Calculated properties

We ran DFT (r2SCAN) on SnRh<sub>6</sub>Sb (space group Fm-3m, #225) and found that its ε<sub>1</sub> at 633 nm is 0.01 and its ε<sub>2</sub> at 633 nm is 35.
We ran DFT (r2SCAN) on AuNb<sub>3</sub>N (space group Cmcm, #63) and found that its ε<sub>1</sub> at 633 nm is 2.8 and its ε<sub>2</sub> at 633 nm is 26.
When Fe<sub>2</sub>EuSi<sub>2</sub> (space group I4/mmm, #139) is calculated with DFT (r2SCAN), the ε<sub>1</sub> at 633 nm is 2.9 and the ε<sub>2</sub> at 633 nm is 18.
We ran DFT (r2SCAN) on Mg3Rh3Ge (space group R-3m) and found that its ε<sub>1</sub> at 633 nm is 1.4 and its ε<sub>2</sub> at 633 nm is 25.
When ZnCu<sub>2</sub>Mg<sub>8</sub> (space group Immm, #71) is calculated with DFT (r2SCAN), the ε<sub>1</sub> at 633 nm is -29 and the ε<sub>2</sub> at 633 nm is 26.
When Am2Ti2O5S2 (space group I4/mmm) is calculated with DFT (r2SCAN), the ε<sub>1</sub> at 633 nm is 6.5 and the ε<sub>2</sub> at 633 nm is 1.2.
When RhZnGa2 (space group Cmcm) is calculated with DFT (r2SCAN), the ε<sub>1</sub> at 633 nm is -2.0 and the ε<sub>2</sub> at 633 nm is 16.
When 1T-vanadium(IV) sulfide is calculated with r²SCAN+rVV10, the ε<sub>1</sub> at 633 nm is 6.1 and the ε<sub>2</sub> at 633 nm is 14.
When Hf<sub>4</sub>AgTe<sub>8</sub> (space group F-43m, #216) is calculated with r²SCAN+rVV10, the ε<sub>1</sub> at 633 nm is 7.3 and the ε<sub>2</sub> at 633 nm is 15.
We ran DFT (r2SCAN) on SnPd<sub>9</sub>Sc<sub>2</sub> (space group P4/mmm, #123) and found that its ε<sub>1</sub> at 633 nm is 9.2 and its ε<sub>2</sub> at 633 nm is 26.
We ran DFT (r2SCAN) on AlNiBa (space group P2<sub>1</sub>3, #198) and found that its ε<sub>1</sub> at 633 nm is -2.2 and its ε<sub>2</sub> at 633 nm is 20.
When MgZn2-type Os<sub>2</sub>Gd is calculated with DFT (r2SCAN), the ε<sub>1</sub> at 633 nm is -4.1 and the ε<sub>2</sub> at 633 nm is 34.
We ran DFT (r2SCAN) on ZnBa<sub>2</sub>Si (space group Amm2, #38) and found that its ε<sub>1</sub> at 633 nm is 5.0 and its ε<sub>2</sub> at 633 nm is 12.
We ran DFT (r2SCAN) on BaSc2Pt2 (space group I4/mmm) and found that its ε<sub>1</sub> at 633 nm is -5.1 and its ε<sub>2</sub> at 633 nm is 12.
When Ga<sub>2</sub>AgSc (space group Pnma, #62) is calculated with DFT (r2SCAN), the ε<sub>1</sub> at 633 nm is 4.9 and the ε<sub>2</sub> at 633 nm is 31.
We ran r²SCAN+rVV10 on Ag<sub>3</sub>K<sub>4</sub>Cl<sub>10</sub> (space group I4/mmm, #139) and found that its ε<sub>1</sub> at 633 nm is -0.36 and its ε<sub>2</sub> at 633 nm is 0.98.
We ran DFT (r2SCAN) on AlSrGe (space group P6<sub>3</sub>/mmc, #194) and found that its ε<sub>1</sub> at 633 nm is 11 and its ε<sub>2</sub> at 633 nm is 10.
When InVCo<sub>2</sub> (space group P4/mmm, #123) is calculated with DFT (r2SCAN), the ε<sub>1</sub> at 633 nm is 15 and the ε<sub>2</sub> at 633 nm is 28.
We ran DFT (r2SCAN) on ScZrS3 (space group P21/m) and found that its ε<sub>1</sub> at 633 nm is 4.8 and its ε<sub>2</sub> at 633 nm is 1.5.
When Ru3Al2Ge (space group Cmmm) is calculated with DFT (r2SCAN), the ε<sub>1</sub> at 633 nm is 2.8 and the ε<sub>2</sub> at 633 nm is 4.7.
We ran DFT (r2SCAN) on ZnRu<sub>4</sub>Ta<sub>3</sub> (space group Pmmm, #47) and found that its ε<sub>1</sub> at 633 nm is 16 and its ε<sub>2</sub> at 633 nm is 28.
When Zn<sub>4</sub>Rh<sub>5</sub>Ge (space group P4/mmm, #123) is calculated with DFT (r2SCAN), the ε<sub>1</sub> at 633 nm is -1.8 and the ε<sub>2</sub> at 633 nm is 17.
When Al<sub>2</sub>Au<sub>3</sub>Cu<sub>2</sub> (space group C2/m, #12) is calculated with DFT (r2SCAN), the ε<sub>1</sub> at 633 nm is -13 and the ε<sub>2</sub> at 633 nm is 16.
When Al<sub>6</sub>Ag<sub>3</sub>Ni (space group Pnnm, #58) is calculated with DFT (r2SCAN), the ε<sub>1</sub> at 633 nm is -7.9 and the ε<sub>2</sub> at 633 nm is 32.
When RbHPo (space group Amm2, #38) is calculated with r²SCAN+rVV10, the ε<sub>1</sub> at 633 nm is -1.2 and the ε<sub>2</sub> at 633 nm is 0.31.
We ran r²SCAN+rVV10 on AgBiSnSe4 (space group Imma) and found that its ε<sub>1</sub> at 633 nm is 12 and its ε<sub>2</sub> at 633 nm is 2.6.
When InCu<sub>4</sub>Y (space group F-43m, #216) is calculated with DFT (r2SCAN), the ε<sub>1</sub> at 633 nm is -19 and the ε<sub>2</sub> at 633 nm is 40.
We ran DFT (r2SCAN) on Ti<sub>3</sub>LiN<sub>4</sub> (space group Cmmm, #65) and found that its ε<sub>1</sub> at 633 nm is 9.7 and its ε<sub>2</sub> at 633 nm is 6.3.
When Al<sub>3</sub>Pd<sub>2</sub>Rh (space group P4/mmm, #123) is calculated with DFT (r2SCAN), the ε<sub>1</sub> at 633 nm is -6.5 and the ε<sub>2</sub> at 633 nm is 6.1.
When Au<sub>3</sub>AgY<sub>2</sub> (space group P4mm, #99) is calculated with DFT (r2SCAN), the ε<sub>1</sub> at 633 nm is -3.3 and the ε<sub>2</sub> at 633 nm is 22.
When Ga<sub>2</sub>Zr<sub>5</sub>C<sub>3</sub> (space group R-3m, #166) is calculated with DFT (r2SCAN), the ε<sub>1</sub> at 633 nm is 3.8 and the ε<sub>2</sub> at 633 nm is 19.
We ran DFT (r2SCAN) on Ni2Cu5Zn5 (space group C2/m) and found that its ε<sub>1</sub> at 633 nm is -12 and its ε<sub>2</sub> at 633 nm is 16.